{"formula": "rhombohedral Y₃Au₂Al₇", "sg": "R-3m", "case": "lithium on the gold site, doped with 25% lithium", "xc": "r²SCAN", "mean density of states in a window of roughly ±0.4 eV centred on EF [states/eV per atom]": 0.351}
{"formula": "tetragonal MgIr₃", "sg": "I4/mmm", "case": "neutral hydrogen interstitial, supercell of 32 atoms", "xc": "HSEsol", "mean density of states in a window of roughly ±0.4 eV centred on EF [states/eV per atom]": 0.469}
{"formula": "Hf₂AlC MAX phase", "xc": "MACE-MPA-0 (machine-learned potential)", "heat of formation [eV per atom]": -0.74}
{"formula": "tetragonal Sr₂RhPtN", "sg": "P4/mmm", "case": "oxygen on the nitrogen site, substitution level 1/6", "xc": "MACE-MPA-0 (machine-learned potential)", "substitution energy [eV]": -2.59}